Simulation summary

PBE+D3(BJ) run on 1T-SnSe2 (P-3m1), 2D slab, layer count 4 finished: cleavage energy E_cl = 0.37 J/m^2
optB88-vdW run on PbSe (Cmcm), 2D slab, 1L finished: cleavage energy E_cl = 0.45 J/m^2